rev-vdW-DF2 gives Ni(CO)* → Ni* + CO* on the Al-terminated (100) surface of NiAl (remark: the barrier may be too low, as DFT didn't follow the whole path) a Ni-C bond length in the transition state (breaking bond) of 2.65 Å, an absolute value of the transition-state imaginary frequency, frozen slab of 123 cm^-1, a q_Bader(ads) at the TS of -2.34 e and a ZPVE correction to the forward barrier height of -0.05 eV. rev-vdW-DF2 gives the decomposition of Ni(CO)4* to Ni(CO)3* + CO* on CO-covered Ni/Si-terminated NiSi(111) at 6.9 CO/nm² (slab area 1.16 × 10⁻¹⁴ cm² per cell) (remark: the surface itself rearranges; the layer rearranges into a higher form than its reference, and a lower one may exist) a Ni-C bond length in the transition state (breaking bond) of 2.28 Å, an absolute value of the transition-state imaginary frequency, frozen slab of 72 cm^-1, a q_Bader(ads) at the TS of -2.31 e and a ZPVE correction to the forward barrier height of -0.03 eV. rev-vdW-DF2 predicts that the reaction Ni(CH2CHCH2)(Cp)* → Ni(CH2CHCH2)* + (Cp)* on Ni-terminated δ-Ni2Si(100) (axes b < a < c) precovered with 3.8 Cl per nm² (slab area 1.05 × 10⁻¹⁴ cm² per cell) (remark: the layer rearranges into a higher form than its reference, and a lower one may exist; close to its periodic image, so may depend on the cell's size; DFT didn't follow the whole path) has a Ni-C bond length in the transition state (breaking bond) of 2.42 Å, an absolute value of the transition-state imaginary frequency, frozen slab of 54 cm^-1, a q_Bader(ads) at the TS of -0.25 e and a ZPVE correction to the forward barrier height of 0.00 eV.